Calculated properties

BaSrMgTeO6 (space group F-43m), (100) surface; HSE06, as a correction to r²SCAN (remark: from the mean of two faces 1.7 eV apart; about 0.9 eV less on a face of like energy); ionization energy (HSE06) 6.04 eV; electron affinity (EA) from the HSE06 hybrid functional 1.70 eV